compound, symmetry, functional, formation energy from the elements [eV per atom]
K₄SeS₄, "P-43m, #215", PBE, -0.68